Calculated properties

As3GaIn5Sb3 (Pmm2), +3.6% strain along the [100] axis, no transverse cell relaxation by r²SCAN0 -> theoretical band gap 0.89 eV
Y4AsSb2Se (Imma), Imma order with 46% unlike pairs by PBEsol -> theoretical band gap 0.00 eV
N-niobia (C2/m), biaxial ε∥ = -3.6%, (001) plane by r²SCAN+rVV10 -> theoretical band gap 2.42 eV [lab value: unstrained Nb2O5 (orthorhombic, Pbam): band gap = 3.5 eV]
C5H8NO3PTe (P2_1/c) by DD-RSH-CAM -> theoretical band gap 4.40 eV
Hg3SSe4Zn2 (R3m) by HSE06 -> theoretical band gap 0.48 eV
HgNaTe (C2/m) by PBEsol -> theoretical band gap 0.79 eV
C8H6Se2 (P2_1/c), at the lattice parameters of C8H6S2 by PBEsol+D3(BJ) -> theoretical band gap 2.21 eV
AsGa6P4Sb (C222) by HSE06 -> theoretical band gap 1.52 eV
CaO6Sr5 (C2/m), biaxial ε∥ = -1%, (010) plane by HSE06 -> theoretical band gap 4.78 eV
aluminium selenide (Pna2_1), 6 GPa by HSE06 -> theoretical band gap 1.68 eV [lab value: Al2Se3 (wurtzite, P63mc) at ambient pressure: band gap = 3.1 eV (298 K)]
C6H8Bi8S8 (C2/m), 3 GPa by HSE06+D3(BJ) -> theoretical band gap 0.00 eV
KO2Y (P6_3/mmc) by PBEsol -> theoretical band gap 4.12 eV
Pd6SbY (P4/mmm), -1.2% strain applied along the [001] axis by PBEsol+DMFT -> theoretical band gap 0.00 eV
CrFe3Nb2 (P6_3/mmc), +1.2% strain applied along the [0001] axis by HISS -> theoretical band gap 0.00 eV
BLa2Pd4Pt2 (I4/mmm), biaxial ε∥ = -2%, (001) plane by PBEsol -> theoretical band gap 0.00 eV
Co2Cu (P2/m) by EV93 -> theoretical band gap 0.00 eV
CrN5Ti2Zr2 (Cm), magnetic ordering: UUD by sX-LDA -> theoretical band gap 0.00 eV
Al4Ga4SSe7 (P3m1) by mBEEF -> theoretical band gap 1.63 eV
Cr3Si-type Mo3Pt, biaxial ε∥ = +1%, (001) plane by MS1 -> theoretical band gap 0.00 eV [lab value: unstrained Mo3Pt (A15, Pm-3n): band gap = 0 eV (a metal, no gap)]
Ca2Y4Au4ZnAgIn6 (Imm2) by BEEF-vdW -> theoretical band gap 0.00 eV
alpha-strontium metasilicate by PBE0 -> theoretical band gap 7.14 eV
P2Rh2Y (P4/nmm), -2% strain applied along the [001] axis by LDA -> theoretical band gap 0.00 eV
zinc hexafluorotitanate (Fm-3m), 4 GPa by LC-ωPBE -> theoretical band gap 12.25 eV
HfMn2Sb2 (I4/mmm) by HSEsol -> theoretical band gap 0.00 eV